Computed values

* trigonal Mg3Pd4Hg2 in P-3m1: HSEsol electronic DOS in a window of about ±0.2 eV centered on the Fermi energy 0.285 states/eV per atom